Simulation summary

HfCo6Ge6 [P6/mmm], [11-20] axis strained uniaxially by -2% by DFT-PBE => density of states within about 0.4 eV of the Fermi energy 0.675 states/eV per atom
Pb2SnNb3O9 [P4/mmm], applied [001]–[100] shear of +4.5% by DFT-PBEsol => density of states within about 0.4 eV of the Fermi energy 0.339 states/eV per atom, strain energy 0.760 meV atom⁻¹, τ_shear 0.592 GPa